Q: What does rVV10 give for monoclinic In3Bi2SbS6 in Cm?
A: The formation energy is -0.5 eV atom⁻¹.

Task: estimate the MACE-MPA-0+D3(BJ) (machine-learned potential) result for orthorhombic ordered Ga0.75Al0.25As0.5Sb0.5 in Amm2.
Answer: formation energy -0.2 eV atom⁻¹

Q: What does WC give for hexagonal RbK2Bi in P-6m2 (remark: doubtful: it includes the strain energy of another functional's geometry)?
A: The formation energy is -0.5 eV atom⁻¹.

Task: estimate the LDA result for Mg2C3 in C2/m (remark: doubtful: it includes the strain energy of another functional's geometry).
Answer: formation energy 0.2 eV atom⁻¹
Measurements on Mg2C3 (Pnnm) find a formation enthalpy of 79.5 kJ/mol, or 0.165 eV/atom (298 K).